First-principles data

At the r2SCAN level, Sc3RuPd2Ga3 in P-62m shows an E_f of -0.81 eV atom⁻¹.

According to r2SCAN+rVV10, C14H14Cl2CoN4 in P21 has a Js of 0.097 T.

At the r2SCAN level, In12GaBi3 in P4/mmm shows a calculated band gap of 0.00 eV.

According to r2SCAN, Sr2MnPt7P3 in I-4m2 has a Sr-site Vzz of 1.97 ×10²¹ V/m², a Sr quadrupolar asymmetry parameter ηQ of 0.33, an unsigned quadrupole coupling constant (QCC) of Sr of 14.5 MHz, a highest NQR transition frequency for Sr of 2.40 MHz, a Mn-site Vzz of -0.06 ×10²¹ V/m² and a Mn quadrupolar asymmetry parameter ηQ of 0.00.

At the r2SCAN+U shifted to the HSE06 gap level, GaCrVO6 in P42nm shows a n∞ of 2.89, a high-frequency dielectric constant ε∞ of 8.32, a real refractive index (589 nm) of 3.02, a long-wavelength birefringence of 0.191, a birefringence at 589 nm of 0.135 and a direct-transition absorption onset at α = 1 × 10⁴ cm⁻¹ of 1.50 eV.

At the r2SCAN level, Ca2Cu3Ga6 in P-62m shows a real part of the relative permittivity at 633 nm of -8.5 and an imaginary part of the dielectric constant at a wavelength of 633 nm of 20.

At the r2SCAN shifted to the HSE06 gap level, Rb5ScO4 in Pmmn shows a n∞ of 1.69, a high-frequency dielectric constant ε∞ of 2.87, a real refractive index (589 nm) of 1.73, a long-wavelength birefringence of 0.024, a birefringence at 589 nm of 0.028 and a constringence of 27.

According to r2SCAN, Ba2CuGa in P21/m has a N(EF) of 0.58 per eV per atom.

According to r2SCAN, MnNiGe in P-62m has a real part of the relative permittivity at 633 nm of 2.8 and an imaginary part of the dielectric constant at a wavelength of 633 nm of 18.

According to r2SCAN, La2Mg4RhAg in Amm2 has a B0 of 49 GPa.

According to r2SCAN+U, MgCo2SbO6 in R3 has an electron DOS effective mass of 6.4 m_0, an effective conduction band density of states (300 K) of 4.1e+20 per cm³, an energy difference from the first conduction band to the next with the same spin of 0.24 eV, an absolute energy difference between the majority- and minority-spin conduction band edges of 0.11 eV, a hole effective mass mp* of 3.5 m_0 and a mh* (DOS) of 6.7 m_0.

According to r2SCAN, Ca5Zn3 in P4/mmm has an unscreened Drude plasma frequency ħω_p of 4.69 eV, a lowest of the three principal unscreened plasma energies of 4.58 eV, a lowest plasmon energy of 9.65 eV, a LSPR quality factor −ε′/ε″ (λ = 633 nm) of 2.0, an opaque-surface solar absorptance α_sol of 30 % and a daylight transmittance of a 10 nm film of 57 %.

At the r2SCAN+rVV10 level, C28H22CuF12N8OP2 in C2 shows a Cu magnetic moment of 0.63 μB.

According to r2SCAN+U shifted to the HSE06 gap, SrCaMn2O6 in Pmc21 has a refractive index along the a axis at 589 nm of 3.00, a refractive index at 589 nm for light polarized along b of 3.01 and a real part of the refractive index for E ∥ c at 589 nm of 2.98.

At the r2SCAN level, ZrNiSi in Pnma shows an opaque-surface solar absorptance α_sol of 46 %, a daylight transmittance of a 10 nm film of 24 %, a spectral extent of optical hyperbolicity of 0.00 eV and an avg. Im ε_inter for λ from 800 to 2500 nm of 36.

According to r2SCAN+U, Ba3NiRuIrO9 in P-3m1 has a Js of 0.057 T and a spin polarization ratio at the Fermi level of 100 %.